Calculated properties

## the reaction Ru(C6H6)(tmm)* → Ru(tmm)* + C6H6* on Ru(0001) precovered with 7.5 NH per nm², 1.59 nm² cell, tmm: trimethylenemethane
harmonic transition-state theory on optB88-vdW//rev-vdW-DF2 results
remark: the same calculation in rev-vdW-DF2 missed its lab check on clean surfaces' barriers; the layer has a lower arrangement that the search missed; the path may rise further; any barrier to entering the layer is left out; only an estimate, as no saddle converged; may be too fast, as any rise to the separated fragments isn't counted
log10(s_r) at 300 °C, with s_r the reactive sticking coefficient without blocking by the layer: -5.6

## gaseous CHClBrI, name: bromochloroiodomethane
G0W0@ωB97X-D3(BJ)//ωB97X-D3(BJ) results
E_B of occupied level 1 (numbered from the HOMO, degenerate levels grouped): 9.9 eV
E_B of occupied level 2 (numbered from the HOMO, degenerate levels grouped): 10.2 eV
E_B of occupied level 3 (numbered from the HOMO, degenerate levels grouped): 11.0 eV
E_B of occupied level 4 (numbered from the HOMO, degenerate levels grouped): 11.9 eV
E_B of occupied level 5 (numbered from the HOMO, degenerate levels grouped): 12.1 eV
E_B of occupied level 6 (numbered from the HOMO, degenerate levels grouped): 14.6 eV